Simulation summary

C3H4AgN3 (space group Pna2_1) by r²SCAN+rVV10 and r²SCAN -> frequency of the strongest Raman-active phonon 3017 1/cm, % of total integrated Raman intensity in the dominant peak 15, Raman efficiency of the strongest peak 130 ×10⁻⁹ per cm per sr, spectrally integrated Raman efficiency (all bands) 860 ×10⁻⁹ per cm per sr, average electronic contribution to the dielectric constant 3.16
manganese aluminum silicide (MnAlSi) (space group I4mm) by r2SCAN meta-GGA -> frequency of the strongest Raman-active phonon 512 1/cm, % of total integrated Raman intensity in the dominant peak 89, Raman efficiency of the strongest peak 3400 ×10⁻⁹ per cm per sr, spectrally integrated Raman efficiency (all bands) 3800 ×10⁻⁹ per cm per sr, average electronic contribution to the dielectric constant 19.04
Ga3Pb3SbSi2O14 (space group P321) by r2SCAN meta-GGA -> frequency of the strongest Raman-active phonon 577 1/cm, % of total integrated Raman intensity in the dominant peak 11, Raman efficiency of the strongest peak 36 ×10⁻⁹ per cm per sr, spectrally integrated Raman efficiency (all bands) 320 ×10⁻⁹ per cm per sr, average electronic contribution to the dielectric constant 3.93
P2O5 (space group Fdd2) by r2SCAN meta-GGA -> frequency of the strongest Raman-active phonon 693 1/cm, % of total integrated Raman intensity in the dominant peak 37, Raman efficiency of the strongest peak 60 ×10⁻⁹ per cm per sr, spectrally integrated Raman efficiency (all bands) 160 ×10⁻⁹ per cm per sr, average electronic contribution to the dielectric constant 2.43